Calculated properties

r2SCAN predicts that interstitial Zn at the perfect 60° dislocation in silicon (Fd-3m) (Burgers vector 1/2⟨110⟩, line along ⟨110⟩, glide plane (111), core structure: glide set, with a 5/7 ring and its core atoms paired along the line, one defect per 15.4 Å of line) (remark: this method missed its lab check; the clean dislocation would itself be charged) has a defect–dislocation interaction energy at E_F = E_g/2 above the VBM, attraction counted as positive, charge 0 at the core and +1 in bulk of 1.48 eV.